Calculated properties

LuPt2Ge2 [I4/mmm] | PBEsol | formation enthalpy: -0.7 eV atom⁻¹
Au2CoGeS4 [Pmn2_1] | PET-OMat-S (machine-learned potential) (remark: not the ground state; doubtful: it relaxed to a cell whose proportions differ from the given one's by over 8%) | formation enthalpy: -0.1 eV atom⁻¹
Ti6CO2 [P-31m] | HSE06 | formation enthalpy: -1.5 eV atom⁻¹
Nb4W2Si3Ge [Immm] | SOGGA (remark: doubtful: it includes the strain energy of another functional's geometry) | formation enthalpy: -0.5 eV atom⁻¹
Mg3CdZn3O7 [R3m] | MACE-MPA-0 (machine-learned potential) | formation enthalpy: -2.0 eV atom⁻¹
VRuCo2 [P4/mmm] | AM05 | formation enthalpy: -0.2 eV atom⁻¹
ScAuGa [P-62m] | PET-OMAD-S (machine-learned potential) | formation enthalpy: -0.8 eV atom⁻¹
AgCu8 [C2/m] | PET-OMat-S (machine-learned potential) | formation enthalpy: 0.0 eV atom⁻¹
Co5Pd3 [Pmm2] | PBEsol | formation enthalpy: 0.1 eV atom⁻¹
TiCo2Ni [I-4m2] | PBEsol | formation enthalpy: -0.3 eV atom⁻¹
Al2H2FBr3 [P3m1] | RPA@r²SCAN | formation enthalpy: -0.8 eV atom⁻¹
Sc2Ge2Te7 [C2/m] | PBEsol | formation enthalpy: -0.3 eV atom⁻¹
Cr3Mo3Ge2 [R32] | r²SCAN+rVV10 | formation enthalpy: 0.0 eV atom⁻¹
In2Al2PSb3 [P-4m2] | N12 | formation enthalpy: 0.0 eV atom⁻¹
Ti2P [Pnma] | PBEsol | formation enthalpy: -1.2 eV atom⁻¹
PtAg15 [P-6m2] | optPBE-vdW | formation enthalpy: 0.0 eV atom⁻¹
Na2Zn2AsP [P-4m2] | r2SCAN | formation enthalpy: -0.4 eV atom⁻¹
Mg2CdZnTe4 [I-42m] | HSE06 | formation enthalpy: -0.8 eV atom⁻¹
K3NaCl8F4 [I4/mmm] | HSE06 | formation enthalpy: -1.4 eV atom⁻¹
ordered Si0.125Ge0.875P2 [R-3] | PET-OMat-S (machine-learned potential) | formation enthalpy: 0.0 eV atom⁻¹
ordered GaSe0.5S0.5 [R3m], R3m ordering, 50% unlike pairs | r²SCAN+D3(BJ) | formation enthalpy: -0.7 eV atom⁻¹
Cu2ZnSiSSe3 [P1] | r2SCAN | formation enthalpy: -0.5 eV atom⁻¹
chalcopyrite copper indium telluride | SCAN | formation enthalpy: -0.3 eV atom⁻¹ [experiment: formation enthalpy -107.1 kJ/mol]
In3Ga4BAs8 [P3m1] | r2SCAN | formation enthalpy: -0.2 eV atom⁻¹
Hf9Ni11 [I4/m] | r2SCAN | formation enthalpy: -0.4 eV atom⁻¹
ordered Mn8Si0.5Ge0.5 [C2/m] | LDA (remark: doubtful: it includes the strain energy of another functional's geometry) | formation enthalpy: -0.1 eV atom⁻¹
ordered Ti0.5Hf2.5Ta2 [P4/mmm] | r2SCAN | formation enthalpy: 0.2 eV atom⁻¹
NbHf2TaSi4 [Pmmm] | r²SCAN+rVV10 (remark: doubtful: it includes the strain energy of another functional's geometry) | formation enthalpy: -0.4 eV atom⁻¹
α-triphosphorus pentanitride [C2/c] | PBEsol+D3 (remark: doubtful: it includes the strain energy of another functional's geometry) | formation enthalpy: -0.4 eV atom⁻¹ [experiment: P3N5 (phase not stated): formation enthalpy -0.387 eV/atom (relative to white phosphorus)]
Zr4S6SeTe [P3m1] | SCAN+rVV10 | formation enthalpy: -1.7 eV atom⁻¹
Ti3Ga7 [C2/m] | LDA (remark: doubtful: it includes the strain energy of another functional's geometry) | formation enthalpy: -0.5 eV atom⁻¹
Mg2HgZnS4 [R3m], R3m order with 10% unlike pairs | PBEsol | formation enthalpy: -0.9 eV atom⁻¹